DFT results

Within PBEsol, NbMn2 [P63/mmc] is found to have a unit cell dimension a of 4.754 Å, a length of lattice vector c of 7.792 Å, a theoretical density of 8.832 g/cm3, a mean nearest-neighbor separation of 2.481 Å and a minimum distance between any two atoms of 2.311 Å. Experimentally, it has a = 4.891, c = 7.969 Å (MgZn2 type (C14)).